Computed values

According to r2SCAN, CdPt (P4/nmm) (remark: doubtful) has an average Fermi velocity of 7.287 10⁵ m/s.
At the PBEsol level, AgH (P63/mmc) shows a lowest zone-center optical phonon frequency (negative if imaginary) of -1133 1/cm.
At the vdW-DF3-opt2 level, TiWInC (P-6m2) shows an E_form of -0.37 eV/atom.
According to r2SCAN, PdAg3Nb8 (C2/m) has a density of states N(E) averaged over approximately EF ± 0.4 eV of 0.629 states/eV per atom, a highest Γ-point phonon frequency of the simulation cell of 246.1 1/cm and an E_mix (ref. Nb2Pd and Nb2Ag, both Fmmm) of -1.555 meV atom⁻¹.
At the PBEsol level, Ag4ZrMg3 (P4/mmm) shows an E_form of -0.17 eV/atom.
At the r²SCAN+D3(BJ) level, RhK2O2F (P-3m1) shows an effective mass of electrons of 4.02 m0.
According to WC, MgCd2Sb2 (P-3m1) has a volume of 26.3 Å3/atom.
At the PBEsol+D3 level, In (I4/mmm) shows a density of states N(E) averaged over approximately EF ± 0.2 eV of 0.410 states/eV per atom and an average Fermi velocity of 16.07 10⁵ m/s.
At the rev-vdW-DF2 level, ScZrV2Bi2 (I4mm) shows a volume of 20.7 Å3/atom.
According to MACE-MPA-0 (machine-learned potential), CdZnMgSe3 (P1) has a GH of 17.87 GPa, a Hill-averaged Young's modulus of 47.49 GPa, a VRH Poisson's ratio of 0.329, a polycrystalline longitudinal sound velocity of 3.936 km/s, a transverse elastic wave velocity in the polycrystal of 1.988 km/s and a Debye characteristic temperature from elastic data of 221.6 K.
According to SevenNet-l3i5 (machine-learned potential), ordered Lu2Hf0.5Zr0.5N3 (C2/m) has a bulk modulus of 215 GPa.
According to BEEF-vdW, GaCu3Ca2 (Cm) has a density of states N(E) averaged over approximately EF ± 0.2 eV of 0.568 states/eV per atom.